Calculated properties

Formula & Symmetry & Method & Result \\
\hline
C4H4N2 & P21/c & r2SCAN with spin–orbit coupling & spin-orbit-induced spin splitting in the valence band 0.00 meV; spin-splitting coefficient α$_{VB}$ 0.00 eV Å; conduction-band spin splitting 0.00 meV; spin-splitting strength α in the conduction band 0.00 eV Å \\
NbMo2Te6 & C2/m & r2SCAN+rVV10 & V/N 26.6 Å^3/atom \\
La2Mn3Cu9As7 & P-6 & DFT-r2SCAN & resistivity × MFP, worst axis 284 ×10⁻¹⁶ Ω m²; spin polarisation of the current -3 % \\
Y$_{3}$Cu$_{2}$Ga$_{4}$ & C2/m & DFT-r2SCAN & Cu–Ga nearest-neighbor distance 2.46 Å; Y–Ga nearest-neighbor distance 2.95 Å; Y–Cu nearest-neighbor distance 3.01 Å \\